Simulation summary

LAK on r2SCAN geometries predicts that an O atom (bonded to 2 In and 1 Ga; 3.45 Å from the defect) at interstitial H (charge -1; as H on metal; nearest metals Zn at 1.8 Å, In at 1.9 Å, Zn at 2.7 Å, Ga at 2.7 Å and In at 2.8 Å) in amorphous InGaZnO4 of low density (5.24 g/cm³) (remark: such values missed their lab check; a learned potential made the glass; usually not the lowest form at this charge; includes a lasting rearrangement of the glass) has a quadrupole coupling C_Q of ¹⁷O of 5.11 MHz.